{"formula": "CHCHO adsorbed on Ir(111)", "xc": "rev-vdW-DF2", "closest C(ads)–Ir(surf) contact [Å]": 2.12, "closest O(ads)–Ir(surf) contact [Å]": 2.08, "C–H bond length in the adsorbate [Å]": 1.10, "intra-adsorbate C–C bond length [Å]": 1.43, "C–O bond length in the adsorbate [Å]": 1.27}